Calculated properties

Task: estimate the MACE-MPA-0 (machine-learned potential) result for MoC2 (No. 139) (remark: without LO-TO splitting).
Answer: highest Γ-point phonon frequency 1080 1/cm

Task: estimate the GGA-PBE result for NbW2Mo3C6 (No. 156) (uniaxially strained by +4.5% along [11-20], zero transverse strain).
Answer: average DOS within approximately ±0.4 eV of the Fermi level 0.309 states/eV per atom, elastic strain energy 35.24 meV per atom and uniaxial stress (+ tensile, − compressive) 22.89 GPa

Q: What does r²SCAN give for Ag2Cu2Al (No. 71) ((100) biaxial strain, ε = +1.2%)?
A: The average DOS within approximately ±0.2 eV of the Fermi level is 0.260 states/eV per atom, the elastic strain energy is 1.929 meV per atom and the mean in-plane stress σ∥ (positive = tensile) is 1.801 GPa.

Q: What does PET-OMAD-S+D3(BJ) (machine-learned potential) give for Rb3NaLi4S4 (No. 215)?
A: The frequency of the lowest Γ-point optical mode (negative values denote imaginary frequencies) is -124.4 1/cm.